DFT results

* La4RuGe3 (space group Pmm2): DFT (r2SCAN) cell volume per atom 26 Å^3/atom
* monoclinic Hg2IrBr8 (space group C2/m): hybrid DFT (HSE06) max. abs. magnetic moment per Ir atom (within atomic spheres) 0.54 Bohr magnetons
* monoclinic Pt2Ag5 (space group C2/m): DFT (r2SCAN) compression modulus 138 GPa
* monoclinic Ba2Mg3Ge4 (space group C2/m): DFT (r2SCAN) number of electrons in occupied 5p states per Ba atom 6.0, centroid of the occupied Ba 5p PDOS (EF = 0) -14.01 eV, number of electrons in occupied 4s states per Ge atom 1.6, centroid of the occupied Ge 4s PDOS (EF = 0) -8.65 eV, number of electrons in occupied 4p states per Ge atom 3.8, centroid of the occupied Ge 4p PDOS (EF = 0) -2.59 eV
* orthorhombic Ba3Mg9Ag2 (space group Immm): DFT (r2SCAN) Ba 5d contribution to N(EF) in states per eV per Ba atom 1.20, Ag 4d contribution to N(EF) in states per eV per Ag atom 0.025
* orthorhombic Y3Au2Zn2Si4 (space group Immm): DFT (r2SCAN) Y 4d contribution to N(EF) in states per eV per Y atom 0.65, Au 5d contribution to N(EF) in states per eV per Au atom 0.10, Zn 3d contribution to N(EF) in states per eV per Zn atom 0.016, Si 3p contribution to N(EF) in states per eV per Si atom 0.19
* CsRbI2 (space group P4/mmm): r2SCAN+rVV10 shortest Rb–I bond length 3.81 Å, shortest Cs–I bond length 3.91 Å
* beta-La2WO6: DFT (r2SCAN) effective mass of electrons 12.00 m0